iron nitride Fe$_3$N$_2$ [Pbcm, #57], (010) facet, terminated by a half-occupied layer of N, with Fe$_2$N beneath by DFT (r2SCAN) -> outer atoms move out from slab middle (N) -0.57 Å
monoclinic Ag$_2$CO$_3$, (11-1) facet, Ag-terminated, with 2 O beneath by DFT (r2SCAN) -> outer atoms move out from slab middle (Ag) -0.35 Å
Ti$_3$W intermetallic [P2$_1$/m, #11], (20-3) facet, terminated by Ti (out of Ti$_3$W), with Ti$_2$W (out of Ti$_3$W) and Ti$_3$W beneath by DFT (r2SCAN) -> outer atoms move out from slab middle (Ti) -0.20 Å
La3MoN5 [I4/mcm], (112) surface, ending in half a plane of La4N2 over 2 N by DFT (r2SCAN) -> outer atoms move out from slab middle (N) -0.05 Å
rubidium tin bromide RbSn$_2$Br$_5$ [I4/mcm, #140], (001) facet, terminated by a half-occupied layer of Rb, with 2 Br beneath by r2SCAN+rVV10 -> outer atoms move out from slab middle (Rb) -0.33 Å
C15 CaPd2 [Fd-3m], (100) surface, ending in half a plane of Ca over 2 Pd by DFT (r2SCAN) -> outer atoms move out from slab middle (Ca) -0.26 Å
LaPdIn$_4$ intermetallic [Cmcm, #63], (100) facet, LaPdIn$_4$-terminated, with LaPdIn$_4$ beneath by DFT (r2SCAN) -> outer atoms move out from slab middle (La) -0.08 Å, outer atoms move out from slab middle (Pd) -0.17 Å
CrO2F2 [P21/c], (10-1) surface, ending in O over F by r2SCAN+rVV10 -> outer atoms move out from slab middle (O) 0.13 Å
strontium indium tantalum oxide SrInTaO$_5$ [C2/c, #15], (110) facet, O-terminated, with SrIn, O and O beneath by DFT (r2SCAN) -> outer atoms move out from slab middle (O) -0.06 Å
lanthanum sulfide LaS$_2$ [Pnma, #62], (201) facet, S-terminated, with S and 2 S beneath by DFT (r2SCAN) -> outer atoms move out from slab middle (S) 0.06 Å
Y$_6$AsO$_{12}$ [R-3, #148], (21-34) facet, Y$_6$AsO$_{12}$-terminated, with Y$_6$AsO$_{12}$ beneath by DFT (r2SCAN) -> outer atoms move out from slab middle (As) -0.41 Å
C$_6$H$_6$CuN$_8$O$_4$ [P2$_1$/c, #14], (10-1) facet, OH-terminated, with N beneath by r2SCAN+rVV10 -> outer atoms move out from slab middle (O) 0.06 Å, outer atoms move out from slab middle (H) 0.29 Å
barium rhodium silicide BaRh$_2$Si$_9$ [C2/c, #15], (010) facet, terminated by a half-occupied layer of Si, with Ba beneath by DFT (r2SCAN) -> outer atoms move out from slab middle (Si) 0.09 Å
yttrium ruthenium phosphide YRu$_2$P$_2$ [I4/mmm, #139], (101) facet, P-terminated, with Ru beneath by DFT (r2SCAN) -> outer atoms move out from slab middle (P) 0.05 Å
Nb6RuPd [Pm-3], (110) surface, ending in half a plane of Nb over 2 Nb and RuPd by DFT (r2SCAN) -> outer atoms move out from slab middle (Nb) -0.28 Å
orthorhombic BaSi$_2$ [Pnma, #62], (010) facet, Si-terminated, with Ba$_2$Si$_2$ beneath by DFT (r2SCAN) -> outer atoms move out from slab middle (Si) -0.01 Å